First-principles data

RPBE on rescaled r²SCAN geometries predicts that a freestanding 1.05 nm thick membrane with (110) surface orientation, made of RhAl [Pm-3m] (5-layer slab) (remark: not checked against measurements) has an energy ΔE above the bulk crystalline phase (T = 0 K) of 0.264 eV per atom and an excess energy per unit nominal surface area at 0 K of 1.64 J/m².
harmonic transition-state theory on rev-vdW-DF2 predicts that the reaction Ta(N(CH3)2)* + H* → Ta* + HN(CH3)2* on Al-terminated Al3Ta(110) (remark: this method missed its lab check on barriers; the saddle is only one stage's, and another may be higher; DFT didn't follow the whole path) has a log10 of the site-normalized forward rate constant in s⁻¹ at unit coverages, 200 °C of -0.2, a log10 of the site-normalized forward rate constant in s⁻¹ at unit coverages, 300 °C of 2.0, a log10 of the site-normalized forward rate constant in s⁻¹ at unit coverages, 400 °C of 3.5 and a log10 of the reverse reaction rate per site in s⁻¹ at unit coverages and 300 °C of 7.6.
r²SCAN+rVV10 gives the reaction Zr(NMe2)4 → C8H23N4Zr* + H* (by C-H scission; Zr(NMe2)4 = tetrakis(dimethylamido)zirconium) on bare Cu(111) surface (0.88 nm² supercell) (remark: crowded by its periodic images) a Bader partial charge on the reacting Cu atom in the transition-state structure of 0.06 e, a Bader partial charge on the reacting C atom in the transition-state structure of 0.57 e and a Bader partial charge on the reacting H atom in the transition-state structure of -0.22 e.
rev-vdW-DF2//r²SCAN+rVV10 gives the etch step (*Si)GeHF2 + HF(g) → *SiH + GeHF3(g) (HF breaking the last Ge-Si back bond) on Si(111) surface with each topmost Si atom bonded to one H atom (1.15 nm² surface cell) (remark: not checked against measurements) an energy of adsorption before reaction (negative = favourable) of -0.34 eV, a relative energy of the separated products (separated reactants = 0) of 0.02 eV, a ΔE (separated reactants → adsorbed products) of -0.14 eV and an energy required to desorb the volatile reaction product of 0.16 eV.
PBEsol on rescaled r²SCAN geometries gives the V_Al–N complex in Ru2Al3 [I4/mmm] (most stable of the nonequivalent Al vacancy sites, N with 1 Al and 4 Ru neighbors) (remark: not checked against measurements) an interstitial N–vacancy binding energy without zero-point correction (positive = attractive) of 0.86 eV and an Eb(N–vacancy) for interstitial N (positive = bound, incl. r²SCAN ZPE) of 0.88 eV.
LAK on r²SCAN geometries predicts that an O atom (neighbours Zn at 1.95 Å (which has 4 O), Zn at 1.96 Å (4 O), Zn at 1.96 Å (3 O), Zn at 2.08 Å (4 O); 2.51 Å from the defect) at interstitial H (charge 0; as H on metal; nearest metals Zn at 1.7 Å, Zn at 1.7 Å, Zn at 2.4 Å, Zn at 2.7 Å and Zn at 2.8 Å) in a-InZnO (In:Zn = 1:5) (remark: a learned potential made the glass; this form is never the stable one in HSE06) has a local s spin magnetization inside the PAW sphere of 0.002 electrons and a p spin population ρp inside the atom's PAW sphere of 0.063 electrons.
r²SCAN+rVV10//rev-vdW-DF2 gives H2 on Ru(0001) with 13.8 preadsorbed H atoms per nm² (surface cell area 1.02 nm²) (remark: the same calculation in rev-vdW-DF2 missed its lab check on clean surfaces) an adsorption energy E_ads (negative = bound) of -0.39 eV.
HISS gives interstitial H near the interface of GeO2 on Ge(001) (3.7 Å into the amorphous GeO2 from interface 1, bonded to 1 O at charge +1, bonded to 1 O at charge -1) (remark: one site in one model; the H stays a proton, with its electrons on the stack's own atoms; the same calculation in HSE06 missed its lab check) an E(+1/0) − EV, with EV of Ge of 0.80 eV.
r²SCAN+rVV10 gives a surface Ru atom (bonded to 6 Al and 4 Ru, and to Al of the adsorbate; level with the adsorbate-free surface's top heavy atom) beside intact adsorbed AlMe2(OiPr) on bare RuAl(110) (coverage 1.00 per nm²) (remark: at best metastable, as a reacted form is lower) a smallest bonded Ru–Al distance of 2.55 Å, a maximum bond distance r_max(Ru–Al) of 2.66 Å, a min. Ru-Ru bond distance of 2.85 Å, a largest bond length d(Ru–Ru) of 3.11 Å and a length of the Ru-Al bond to the adsorbed species of 2.61 Å.
r²SCAN+rVV10 predicts that SiMe3(OMe) adsorbed on fluorinated monoclinic HfO2(-111), with 18.3 F per nm² (associative (non-dissociative) adsorption at 0.76 nm⁻²) (remark: the surface is metastable, as it has a lower form; a bond of the surface opens) has a deformation energy of the substrate of 1.30 eV, a molecular deformation energy on adsorption of 0.43 eV, an adsorbate-surface interaction energy relative to the deformed fragments of -2.93 eV and a change in nonlocal dispersion energy on adsorption of -0.36 eV.
rev-vdW-DF2//r²SCAN+rVV10 gives the reaction La(CH3)* + 2 F* → La vacancy + LaF2(CH3)(g) at a top La atom (originally bonded to 9 F) on LaF3(0001) (1.33 nm² cell) (remark: not checked against measurements) an etch product desorption energy of 5.18 eV.
rev-vdW-DF2 gives Cu substituting for one Si atom at a depth of 1.5 Å in Si-terminated IrSi(011) (unit cell with b < a < c) a vertical position of Cu above the clean surface's outermost atoms of -1.63 Å, a distance of Cu from the ideal lattice position of 0.17 Å, a nearest-neighbor Cu–Si distance of 2.47 Å, a nearest-neighbor Cu–Ir distance of 2.54 Å, a Bader effective charge of Cu of 0.15 e and a largest atomic displacement in the host lattice of 0.23 Å.
rev-vdW-DF2//r²SCAN+rVV10 predicts that the etch step (*Ge)(*GeH)(*Si)Si(OH) + HF(g) → (*Ge)(*Si)SiF(OH) + *GeH2 (HF breaking the Si-Ge dimer bond) on (OH + H)/Si0.5Ge0.5(100) (one Si–OH and one Ge–H per dimer, alternate sides of the row) (target Si bound before the step to O at 1.66 Å, another Si at 2.36 Å and two Ge neighbours at 2.40 and 2.46 Å, 2.46 Å bond severed, in-plane cell area 1.22 nm²) (remark: not checked against measurements; one random arrangement of the alloy) has an energy of adsorption before reaction (negative = favourable) of -0.63 eV and a ΔE (separated reactants → product) of -1.34 eV.
B3LYP-D4/C-PCM gives the first transition state in the aqueous oxidation of the Si-Si bond of SiH2-SiH2 in the ring SiH2(SiH2)5 (a cluster model of amorphous silicon) by HO2⁻ (3 further explicit waters, etchant at 1 mol/L, multistep oxidation; at this point: Si-O forms) a Si(central)–Si(leaving) bond length of 2.343 Å, a magnitude of the unstable-mode frequency of 38 cm-1, a silicon–oxygen separation along the forming bond of 2.501 Å and an angle θ between the incipient bond and the bond to the leaving group (LG) of 80 deg.
r²SCAN predicts that an In atom (bonded to 4 O; to 5 O without the defect; 2.22 Å from the defect) at an O vacancy (charge 0; the missing O was bonded to 3 In and 1 Zn; nearest metals Zn at 1.7 Å, In at 1.8 Å, In at 2.2 Å, In at 2.6 Å and Zn at 3.5 Å) in a-InGaZnO (In:Ga:Zn = 2:1:1) (remark: such values missed their lab check, which had only other elements; a learned potential made the glass) has a QCC C_Q for In-115 of -249 MHz and a ηQ of 0.81.
HSE06 on r²SCAN geometries predicts that an In atom (bonded to 5 O; 2.94 Å from the defect) at an O vacancy (charge 0; the missing O was bonded to 2 Ga and 1 Zn; nearest metals Ga at 1.4 Å, Ga at 1.5 Å, Zn at 2.8 Å, In at 2.9 Å and In at 3.4 Å) in InGaZnO4 in the amorphous phase (remark: such values missed their lab check, which had only other elements; a learned potential made the glass; includes a lasting rearrangement of the glass) has a QCC C_Q for In-115 of -236 MHz.
transition-state theory on optB88-vdW//r²SCAN+rVV10 predicts that Mo(CO)6 adsorbed on a full inhibitor layer of methanesulfonic acid (bound by MeSO3H + NH2* → CH3SO3* + NH3; 3.4 per nm²) on amorphous Si3N4 with 4.3 NH2 and 4.3 NH per nm² (1.16 nm² cell, gas at 10 Pa) (remark: not checked against measurements; one patch of a glass that a learned potential made; the slab has a lower form; with estimated vibrations) has a log₁₀ of the equilibrium fractional surface coverage of the undissociated molecule at 250 °C, reactions excluded of -5.7.
r²SCAN-D4//ωB97X-D3(BJ) predicts that the initial complex formed between NiCl2 and HCOOH in the gas phase before protolytic cleavage to Ni(HCOO)Cl and HCl (on the triplet surface) (remark: not checked against measurements) has a ΔH(298 K) relative to separated reactants of -101.3 kJ/mol.
transition-state theory on optB88-vdW//r²SCAN+rVV10 gives trimethoxy(propyl)silane adsorbed on bare Pt(111) surface (1.07 nm² supercell) (remark: not checked against measurements; its electronic state is in doubt) an Arrhenius activation energy of molecular desorption at 250 °C of 1.21 eV, a base-10 logarithm of the rate constant for desorption of the intact molecule in s⁻¹ at 150 °C of 5.3, a base-10 logarithm of the rate constant for desorption of the intact molecule in s⁻¹ at 250 °C of 8.0, a base-10 logarithm of the rate constant for desorption of the intact molecule in s⁻¹ at 350 °C of 9.9 and a base-10 logarithm of the rate constant for desorption of the intact molecule in s⁻¹ at 450 °C of 11.2.
harmonic transition-state theory on rev-vdW-DF2 predicts that the reaction Ti(N(CH3)2)(NH3)(Cp)* → Ti(HN(CH3)2)(NH2)(Cp)* on N/Ti-terminated TiN(100) (remark: this method missed its lab check on barriers; further bonds break past the saddle) has a log10 of the forward rate coefficient in s⁻¹ at 200 °C of 2.6, a log10 of the forward rate coefficient in s⁻¹ at 300 °C of 4.3, a log10 of the forward rate coefficient in s⁻¹ at 400 °C of 5.5 and a common logarithm of the rate constant of the back reaction in s⁻¹ at 300 °C of 4.5.
LAK on r²SCAN geometries predicts that an In atom (bonded to 6 O; 3.63 Å from the defect) at interstitial H (charge +1; as a hydroxyl; nearest metals In at 2.5 Å, In at 2.6 Å, Zn at 2.8 Å, In at 3.1 Å and Ga at 3.3 Å) in amorphous In-Ga-Zn oxide (In:Ga:Zn = 10:1:1) (remark: such values missed their lab check, which had only other elements; a learned potential made the glass) has a QCC C_Q for In-115 of 204 MHz.
RPBE//r²SCAN+rVV10 gives the reaction Al(NH3)2* + 3 F* → Al vacancy + AlF3(NH3)2(g) at a top Al atom (originally bonded to 5 F) on 5-coordinate surface site on α-AlF3(01-12) (1.92 nm² surface cell) (remark: not checked against measurements; a state may be metastable) an etch product desorption energy of 1.84 eV.
r²SCAN+rVV10 gives Pt(MeCp)Me3 adsorbed on bare bixbyite In2O3(111) (associative (non-dissociative) adsorption at 0.56 nm⁻²) a deformation energy of the substrate of 0.08 eV, a molecular deformation energy on adsorption of 0.07 eV, an adsorbate-surface interaction energy relative to the deformed fragments of -1.44 eV and a change in nonlocal dispersion energy on adsorption of -0.58 eV.
CCSD(T)//ωB97X-D3(BJ) gives the gas-phase dissociative electron attachment e⁻ + SnMeI2 → SnI2⁻ + CH3 (remark: not checked against measurements) a thermochemical threshold Eth(0 K) of -0.84 eV.
r²SCAN gives InAs (F-43m) with Si on 3.12% of the As sites (5.6×10²⁰ cm⁻³) (periodic array of neutral dopants, at the undoped r2SCAN+rVV10 lattice, no spin-orbit coupling) (remark: the same calculation in HSE06 missed its lab check) a computed doping-induced band gap change between the host-like band edges of 0.008 eV.
PBEsol predicts that LaIr2As2 [P4/nmm] (r2SCAN structure) has a ballistic-limit conductance per cross-sectional area, current crossing the (001) plane of 0.288 ×10¹⁵ S/m², a ballistic-limit conductance per cross-sectional area, current crossing the (100) plane of 0.419 ×10¹⁵ S/m², a ballistic-limit conductance per cross-sectional area, current crossing the (110) plane of 0.403 ×10¹⁵ S/m², a ballistic-limit conductance per cross-sectional area, current crossing the (101) plane of 0.416 ×10¹⁵ S/m² and a ballistic-limit conductance per cross-sectional area, current crossing the (111) plane of 0.403 ×10¹⁵ S/m².
PBEsol at r²SCAN's lattice gives Ta on Zr's site next to interstitial H in monoclinic ZrO2 [P21/c] (charge 0, C1 symmetry, local vibrational mode: the 2nd highest of 3) a harmonic vibrational wavenumber of 1208 cm-1.
r²SCAN + T-matrix and Boltzmann transport predicts that a silicon substitutional on arsenic in ZB GaAs (q = -1, defect density 1×10²⁰ cm⁻³, without phonon-carrier scattering) (remark: this method missed its lab check on dopants that give free carriers) has a LTC at 300 K with the defect modelled solely by its mass difference ΔM of 38.1 W/m-K.
DD-PBE0 on HSE06 geometries predicts that a defect pair of a germanium substitutional on gallium and a vacancy on the gallium sublattice in wurtzite GaN [P63mc] (charge -1, spin 1/2, about Cs symmetry, nucleus: N with 4 Ga at 1.94 to 1.98 Å, 2.97 Å from the atom with the most spin, mean of 2 alike) has a ¹⁴N Fermi contact hyperfine constant of 4.39 MHz, a ¹⁴N dipolar HFCC A_dip (A∥ = A_iso + 2A_dip) of 2.14 MHz, a quadrupolar coupling constant CQ for nitrogen-14 of -0.07 MHz and a site spin magnetisation (Voronoi-cell integration) of 0.037 electrons.
r²SCAN + T-matrix and Boltzmann transport predicts that the hydrogen interstitial in bromellite (BeO) (direction-averaged, defect charge -1, carrier-phonon scattering not included) (remark: this method missed its lab check on dopants that give free carriers; the defect's scattering is probably a little low) has a lattice thermal conductivity at 300 K for a defect concentration of 1 × 10¹⁷ cm⁻³ of 353 W/m-K, a κL at 300 K with 1 × 10¹⁸ defects/cm³ of 349 W/m-K, a phononic thermal conductivity at 300 K with 1 × 10¹⁹ defects per cubic centimetre of 316 W/m-K, a lattice thermal conductivity (LTC) with 1 × 10^20 defects/cm^3 at T = 300 K of 191 W/m-K and a κL at 300 K with 1 × 10²¹ defects/cm³ of 76.2 W/m-K.
r²SCAN predicts that a Zn atom (bonded to 5 O; 3.41 Å from the defect) at an O vacancy (charge 0; the missing O was bonded to 2 In and 1 Ga; nearest metals Ga at 1.4 Å, In at 1.8 Å, In at 2.3 Å, Zn at 2.7 Å and Zn at 3.4 Å) in amorphous In-Ga-Zn oxide (In:Ga:Zn = 4:2:3) (remark: not checked against measurements; a learned potential made the glass; with the core hole its sign may differ) has a Zn 1s binding energy shift in the initial-state approximation, relative to the Zn mean in the pristine film of -0.17 eV and an initial-state zinc 1s core-electron binding energy minus that of the same atom without the defect of -0.09 eV.
ωB97M-V//ωB97X-D3(BJ) gives the gas-phase reaction B(CO)⁻ → B⁻ + CO (remark: not checked against measurements) an energy change on dissociation at 0 K of 2.50 eV.